Hf2ZnAl3 (space group P63/mmc, No. 194) was studied in DFT (r2SCAN), where its average interband ε₂ between 800 and 2500 nm equals 37.

Within DFT (r2SCAN), TiRh2Zn (space group P4/mmm) is found to have an average interband ε₂ between 800 and 2500 nm of 32.

Within DFT (r2SCAN), YSc2Ga4 (space group I4/mmm, No. 139) is found to have an average interband ε₂ between 800 and 2500 nm of 22.

PdCu2Zn (space group P4/mmm, No. 123) was studied in DFT (r2SCAN), where its average interband ε₂ between 800 and 2500 nm equals 28.

Within r2SCAN+rVV10, La2CuBi4 (space group P-4m2, No. 115) is found to have an average interband ε₂ between 800 and 2500 nm of 20.

Within DFT (r2SCAN), HfPdGe (space group P-62m, No. 189) is found to have an average interband ε₂ between 800 and 2500 nm of 32.

Hf3NiPdAuAl3 (space group P-6, No. 174) was studied in DFT (r2SCAN), where its average interband ε₂ between 800 and 2500 nm equals 35.

Ba3Al5 (space group P63/mmc, No. 194) was studied in DFT (r2SCAN), where its average interband ε₂ between 800 and 2500 nm equals 29.

VCrSi4 (space group C2/m, No. 12) was studied in DFT (r2SCAN), where its average interband ε₂ between 800 and 2500 nm equals 14.

Within DFT (r2SCAN), Ni5Si3 (space group P63/mcm, No. 193) is found to have an average interband ε₂ between 800 and 2500 nm of 24.

Within DFT (r2SCAN), Pt4B (space group P4/nmm, No. 129) is found to have an average interband ε₂ between 800 and 2500 nm of 47.

NiRhPt2 (space group P4/mmm) was studied in DFT (r2SCAN), where its average interband ε₂ between 800 and 2500 nm equals 62.

NbAuGaAl (space group Pmmm, No. 47) was studied in DFT (r2SCAN), where its average interband ε₂ between 800 and 2500 nm equals 17.

Within DFT (r2SCAN), Zr2AuB2 (space group Cmmm, No. 65) is found to have an average interband ε₂ between 800 and 2500 nm of 21.

Within DFT (r2SCAN), RhIrGe2 (space group P21/m, No. 11) is found to have an average interband ε₂ between 800 and 2500 nm of 12.

Ti3Ta (space group Pmm2) was studied in DFT (r2SCAN), where its average interband ε₂ between 800 and 2500 nm equals 38.

Within DFT (r2SCAN), Ca5Rh2Ag (space group I4/mcm) is found to have an average interband ε₂ between 800 and 2500 nm of 35.

Zr5MnRu4 (space group P4/mmm, No. 123) was studied in DFT (r2SCAN), where its average interband ε₂ between 800 and 2500 nm equals 38.

Within DFT (r2SCAN), Ti3Ga2Al (space group Cmmm, No. 65) is found to have an average interband ε₂ between 800 and 2500 nm of 22.

Within DFT (r2SCAN), V5CrFe2 (space group I4/mmm, No. 139) is found to have an average interband ε₂ between 800 and 2500 nm of 40.

Within DFT (r2SCAN), ScCu2Si (space group Cmcm) is found to have an average interband ε₂ between 800 and 2500 nm of 17.

Within r2SCAN+rVV10, PdSn4As2 (space group C2/m, No. 12) is found to have an average interband ε₂ between 800 and 2500 nm of 19.

Within DFT (r2SCAN), Cs3Pb4F12 (space group Im-3m) is found to have an average interband ε₂ between 800 and 2500 nm of 0.05.

Within DFT (r2SCAN), Ca3Ni2P3 (space group Cmcm, No. 63) is found to have an average interband ε₂ between 800 and 2500 nm of 11.